compound & symmetry & theory & result \\
\hline
C12H18ClNO2 & #4 & r2SCAN+rVV10 & electrons per atom (filled shells, C 2p) 2.9; band centre from the valence band top (filled shells, C 2p) -4.28 eV; electrons per atom (filled shells, H 1s) 0.7; band centre from the valence band top (filled shells, H 1s) -5.14 eV; electrons per atom (filled shells, O 2p) 4.4; band centre from the valence band top (filled shells, O 2p) -3.93 eV \\
ScPd2Sn2 & #59 & r2SCAN meta-GGA & electrons per atom (filled shells, Sn 5p) 2.8; band centre from the Fermi level (filled shells, Sn 5p) -3.34 eV \\
SrSn2Se3 & #26 & r2SCAN+rVV10 & electrons per atom (filled shells, Sn 5s) 1.8; band centre from the valence band top (filled shells, Sn 5s) -6.16 eV; electrons per atom (filled shells, Sn 5p) 1.8; electrons per atom (filled shells, Se 4p) 4.8; band centre from the valence band top (filled shells, Se 4p) -2.90 eV \\
USn2Cl8 & C2/m & r2SCAN+rVV10 & electrons per atom (filled shells, U 6d) 2.1; electrons per atom (filled shells, U 5f) 2.8; band centre from the valence band top (filled shells, U 5f) -0.86 eV; electrons per atom (filled shells, Sn 5s) 1.9; band centre from the valence band top (filled shells, Sn 5s) -5.22 eV; electrons per atom (filled shells, Sn 5p) 1.3 \\
Y2Ir2Zn & C2/c & r2SCAN meta-GGA & electrons per atom (filled shells, Y 4d) 2.1; band centre from the Fermi level (filled shells, Y 4d) -2.71 eV; electrons per atom (filled shells, Ir 5d) 8.2; band centre from the Fermi level (filled shells, Ir 5d) -2.70 eV; electrons per atom (filled shells, Zn 3d) 9.9; band centre from the Fermi level (filled shells, Zn 3d) -7.15 eV \\
K2ErBiSe4 & #10 & r2SCAN+rVV10 & electrons per atom (filled shells, Se 4p) 4.9; band centre from the valence band top (filled shells, Se 4p) -1.63 eV \\
C8H4MnO4 & #13 & r2SCAN+rVV10 & electrons per atom (filled shells, O 2p) 4.8; band centre from the valence band top (filled shells, O 2p) -4.80 eV \\
Ag2MoTe4O12 & #15 & r2SCAN meta-GGA & electrons per atom (filled shells, Ag 4d) 9.9; band centre from the valence band top (filled shells, Ag 4d) -1.12 eV; electrons per atom (filled shells, Mo 4d) 3.4; band centre from the valence band top (filled shells, Mo 4d) -4.90 eV; electrons per atom (filled shells, Te 5s) 1.4; band centre from the valence band top (filled shells, Te 5s) -8.51 eV \\